Calculated properties

* gas-phase reaction ZnH(SiH3) → Zn(SiH3) + H: PBE0-D3(BJ) Zn-H distance to the leaving ligand in the reactant 1.539 Å, total Wiberg-Mayer bond order to the leaving ligand 0.49, relaxed force constant of the bond that breaks 211 N/m, Bader charge on the leaving ligand in the reactant -0.37 e, electronic dissociation energy to unrelaxed fragments 319 kJ/mol